Simulation summary

1. CaMg2Sb2 (P-3m1): r2SCAN meta-GGA hole mass (harmonic mean over directions) 0.253 m_e, shear modulus (Hill average) 29.33 GPa, Young's modulus (Hill average) 71.84 GPa, elastic constant C11 86.72 GPa, elastic constant C12 29.26 GPa